First-principles data

- Cu₂ZnBr₄ in P4̄2m, tetragonal: r²SCAN effective mass of electrons 0.27 m₀